Calculated properties

1. amorphous Al0.68Y0.25Si0.07O1.535: r2SCAN (remark: a learned potential made the glass) DC dielectric constant 11.105
2. amorphous Zr0.93Ta0.07O2.04: r2SCAN (remark: a learned potential made the glass) DC dielectric constant 24.382